Computed values

Q: What does DFT-r2SCAN give for Zr₂HfO₆(110) surface (Pbca, no. 61)?
A: The E_surf is 1.65 J m-2.

Q: What does DFT-PBEsol give for Al₂ZnPt₂Si (I-42d, no. 122)?
A: The shear modulus is 27 GPa and the Young's modulus is 77 GPa.

Q: What does DFT-r2SCAN give for Sc₃Sb₂Se (Immm, no. 71)?
A: The magnetization M is 0.00 μ_B/atom.

Task: estimate the DFT-r2SCAN result for BaZr2Ru3PtAl2 (P4/nmm).
Answer: formation energy -0.74 eV atom⁻¹

Q: What does HSE06+MBD-FI (on r2SCAN+rVV10's structures) give for Sn₂TeSe (Pmc2₁, no. 26) (scheme: MBD-FI, parts: layers)?
A: The exfoliation energy E_exf from HSE06 with the MBD-FI dispersion correction is 32.1 meV/Å².

Task: estimate the RPBE result for Ir₂KGe₂(001) surface (I4/mmm, no. 139) (remark: relaxed again to a c axis 11% longer than its try's).
Answer: *CO adsorption energy ΔE from RPBE -0.22 eV

Q: What does r2SCAN+rVV10 give for the (111) surface of Cu3Be3AlSiTe8 (P-4) (remark: may be polar)?
A: The E_surf is 0.64 J m-2.

Q: What does DFT-r2SCAN give for GaLaSe₃ (Pnma, no. 62) (elements: metals)?
A: The lowest energy change on exchanging the positions of two dissimilar atoms is 2.04 eV.

Q: What does DFT-r2SCAN give for Tc₂Ti₁₅Pb₂Ca₁₃O₄₈ (P1, no. 1)?
A: The mean atomic volume is 11.4 A^3/atom.

Task: estimate the DFT-HSE06 result for CsAlO₄Te (Pna2₁, no. 33).
Answer: computed band gap Eg 4.90 eV

Task: estimate the DFT-HSE06 result for Al₁₀Zn₃Ca₃Te₂₀ (P1, no. 1).
Answer: computed minimum direct band gap 2.34 eV

Task: estimate the r2SCAN+U result for Ni₉La₁₅O₃₂ (P1, no. 1).
Answer: calculated density 6.85 g/cm³, formation energy ΔEcp relative to the most competing phases 37 meV per atom and N(EF) 0.02 per eV per atom

Q: What does DFT-r2SCAN give for Ta₃Zr₃N (Fd-3m, no. 227)?
A: The lowest energy change on exchanging the positions of two dissimilar atoms is 1.09 eV.

Q: What does r2SCAN+rVV10 give for Al₂Tl₄SiTe₂S₅(010) surface (P-1, no. 2)?
A: The ionization potential (semilocal DFT) is 4.33 eV and the semilocal electron affinity χ = E_vac − EC is 3.10 eV.

Task: estimate the DFT-r2SCAN result for cubic RbCdF3 (Pm-3m).
Answer: bulk modulus B0 66 GPa
Experimentally, it has a bulk modulus of 61.4 GPa (perovskite (cubic), 298 K, adiabatic, ultrasonic pulse).

Task: estimate the r2SCAN+rVV10 result for Mo₂CdMgSr₂Ba₂O₁₂(0001) surface (R-3, no. 148) (remark: may be polar).
Answer: E_surf 1.71 J m-2

Task: estimate the HSE06 with spin-orbit coupling where it matters, at 300 K result for wurtzite BeTe (P6₃mc, no. 186).
Answer: hole density-of-states effective mass (HSE06) 0.37 m_0

Task: estimate the r2SCAN+rVV10 result for CaGeSi (R-3m, no. 166).
Answer: computed band gap Eg 0.00 eV

Q: What does r2SCAN+rVV10 give for GeOsS (P2₁2₁2₁, no. 19)?
A: The shear modulus is 122 GPa and the Young's modulus is 297 GPa.

Q: What does r2SCAN+rVV10 give for AlVP₄O₁₄ (P2₁/c, no. 14)?
A: The calculated density is 3.05 g/cm³, the formation energy ΔEcp relative to the most competing phases is 20 meV per atom and the cohesive energy is 5.65 eV atom⁻¹.

Task: estimate the DFT-r2SCAN result for U₃ThMnN₈ (I4mm, no. 107).
Answer: magnetization M 0.00 μ_B/atom

Q: What does DFT-r2SCAN give for double perovskite CdSr₂TeO₆?
A: The bulk modulus B0 is 129 GPa.

Task: estimate the a fit to the RPA's screening (on r2SCAN's bands) result for Zn₁₅GeTe₁₆ (I-43m, no. 217).
Answer: screening parameter 1.16 Å⁻¹

Task: estimate the DFT-r2SCAN result for ZrCaN₂ (C2/c, no. 15).
Answer: magnetization M 0.00 μ_B/atom

Task: estimate the DFT-r2SCAN result for AlGa₃Nd₄Sr₄O₁₆ (C2, no. 5).
Answer: formation energy -3.07 eV atom⁻¹

Task: estimate the DFT-r2SCAN result for Zr₂Hf₂SrLi₆N₈ (R-3m, no. 166).
Answer: calculated density 6.25 g/cm³, formation energy ΔEcp relative to the most competing phases 6 meV per atom and cohesive energy 5.26 eV atom⁻¹

Q: What does DFT-r2SCAN give for Zr₂TeO₇ (P2₁/c, no. 14)?
A: The shear modulus is 58 GPa and the Young's modulus is 151 GPa.

Task: estimate the DFT-r2SCAN result for Cu₃YBa₂O₆ (P4/mmm, no. 123).
Answer: formation energy -2.04 eV atom⁻¹

Q: What does DFT-r2SCAN give for Sn₂₃Sr₇Sb₂O₃₂(1-10) surface (P1, no. 1) (remark: may be polar)?
A: The E_surf is 0.35 J m-2.

Q: What does DFT-r2SCAN give for Al₂Hg₂Cu₃ (I4/mmm, no. 139)?
A: The calculated density is 9.71 g/cm³, the formation energy ΔEcp relative to the most competing phases is 164 meV per atom, the cohesive energy is 2.83 eV atom⁻¹ and the N(EF) is 0.32 per eV per atom.

Task: estimate the r2SCAN+rVV10 result for Nb₂HgS₄ (R-3m, no. 166).
Answer: calculated density 5.90 g/cm³, formation energy ΔEcp relative to the most competing phases 25 meV per atom, cohesive energy 4.84 eV atom⁻¹ and N(EF) 0.68 per eV per atom

Q: What does DFT-r2SCAN give for LiZr7Zn8 (P4/mmm)?
A: The bulk modulus B0 is 101 GPa.